DFT results

crystal & space group & functional & formation energy [eV per atom] \\
\hline
Cu2ScGaS4 & I-4, #82 & LDA & -0.97 \\
Na4CuNCl2 & Immm, #71 & PBEsol & -0.89 \\